Simulation summary

| formula | symmetry | system | method | interatomic distance for the most elongated Mo–Mo neighbor pair under 11.2% tensile strain [Å] | interatomic distance for the most elongated Mo–Mo neighbor pair under 12.5% tensile strain [Å] | interatomic distance for the most elongated Mo–Mo neighbor pair under 13.8% tensile strain [Å] | interatomic distance for the most elongated Mo–Mo neighbor pair under 15% tensile strain [Å] |
|---|---|---|---|---|---|---|---|
| Mo (molybdenum) | Im3̄m, cubic | ordered Ir-for-Mo substitution (1 per 16 Mo sites), charge-neutral Mo₁₅Ir cell with Pm-3m symmetry, uniaxial tensile loading along [100], all other stress components relaxed to zero | r2SCAN | 3.582 | 3.632 | 3.682 | 3.709 |